Calculated properties

ZrB2 (space group P6/mmm), dissolved Os, rich limits set by the pure elements or spontaneous vacancies, ignoring other compounds by PBEsol on r2SCAN geometries (remark: the same calculation in r2SCAN missed its lab check; may not be converged with the cell's size; this route is in doubt) → equilibrium activation energy of diffusion by Zr vacancies, from its most stable site (Zr-rich) 10.38 eV, equilibrium activation energy of diffusion by Zr vacancies, from its most stable site (B-rich) 7.04 eV